BaSn$_{2}$O$_{3}$ in C2/c, at 0.5 GPa; HSE06; theoretical smallest direct gap 2.276 eV